- reduced-density amorphous InGaZnO₄ (ρ = 5.24 g cm⁻³), In atom (bonded to 5 O; 2.65 Å from the defect) at interstitial H (charge -1; as a hydroxyl; nearest metals Zn at 2.5 Å, In at 2.7 Å, Zn at 2.7 Å, Ga at 3.0 Å and Zn at 3.2 Å): r2SCAN meta-GGA (remark: such values missed their lab check, which had only other elements; a learned potential made the glass; metals trap two of the electrons, and in HSE06 such forms are almost never as stable as charge +1; includes a lasting rearrangement of the glass; the sign means little, as η is near 1) quadrupole coupling C_Q of ¹¹⁵In 134 MHz, field-gradient asymmetry η 0.98